At the PBEsol level, TiAu3 (space group Pm-3m) shows an electronic density of states near the Fermi level (within about 0.2 eV) of 1.490 states/eV per atom, a mean Fermi velocity ⟨vF⟩ of 2.179 10⁵ m/s, a spin polarization near the Fermi level of 53.02 % and a maximum atom-resolved spin moment of 1.181 μB. According to PBEsol+SOC, PrNiGe (space group P6₃/mmc, no. 194) has an electronic density of states near the Fermi level (within about 0.2 eV) of 2.711 states/eV per atom, a maximum atom-resolved spin moment of 1.677 μB and a maximum magnitude of the site-projected orbital moment of 1.288 μB. According to PBEsol, AuCu (space group Pm3̄m, no. 221) (biaxial ε∥ = -2.4%, (001) plane) has an electronic density of states near the Fermi level (within about 0.2 eV) of 0.304 states/eV per atom, a mean Fermi velocity ⟨vF⟩ of 10.57 10⁵ m/s and a mean in-plane stress (negative in compression) of 0.815 GPa. At the AM05 level, NbVRu₃Pb₂ (space group R3m, no. 160) shows an electronic density of states near the Fermi level (within about 0.2 eV) of 0.159 states/eV per atom. According to HSE12s, antifluorite potassium hexabromoiridate(IV) has an electronic density of states near the Fermi level (within about 0.2 eV) of 0.910 states/eV per atom. At the r²SCAN+D3(BJ) level, 3R-tantalum(IV) sulfide (space group R3m, no. 160) (biaxial ε∥ = -1%, (0001) plane) shows an electronic density of states near the Fermi level (within about 0.2 eV) of 0.725 states/eV per atom, a mean Fermi velocity ⟨vF⟩ of 2.778 10⁵ m/s, a strain energy per atom of 3.535 meV atom⁻¹ and a mean in-plane stress (negative in compression) of -2.904 GPa. According to vdW-DF2, W₂ReS₄Se₂ (space group Cm, no. 8) (pressure: 1 GPa) has an electronic density of states near the Fermi level (within about 0.2 eV) of 0.543 states/eV per atom. At the r²SCAN+rVV10 level, Al₂CuInO₅ (space group P3m1, no. 156) (with the lattice vectors of Sc₂CuInO₅) shows an electronic density of states near the Fermi level (within about 0.2 eV) of 0.324 states/eV per atom and a maximum atom-resolved spin moment of 0.103 μB.